r2SCAN+U predicts that CuMn2AlO6 (C2/c) has a bulk modulus of 103 GPa.

PET-MAD gives cubic NiP2 (Pa-3) (temperature: 1600) a difference between the largest and the smallest expansion along the cell's axes, from 300 K to 1600 K, in dynamics under a universal potential of 0.0 10⁻⁶/K.

DFT (r2SCAN) predicts that Mn7Co16OsSi8 (Fm-3m) has a volume of 11.1 Å³/atom.

r2SCAN+rVV10 gives CsNiGe2Te6 (P312) a formation energy of -0.24 eV/atom.